Computed values

alpha-Al2O3 in R-3c, vacancy of Al, charge -1, spin 1, about C1 symmetry, nucleus: Al with 6 O at 1.83 to 1.99 Å, 1.93 Å from the atom with the most spin
functional: PBEsol on HSE06 geometries
²⁷Al quadrupolar coupling constant: 3.17 MHz
Voronoi spin population of the atom: -0.003 electrons

AlN, Si_N, charge +1, spin 1, about Cs symmetry, nucleus: Al with 4 N at 1.86 to 2.27 Å and 1 Si at 2.41 Å, 2.41 Å from the atom with the most spin
functional: PBEsol on HSE06 geometries
²⁷Al quadrupolar coupling constant: 13.9 MHz
Voronoi spin population of the atom: 0.103 electrons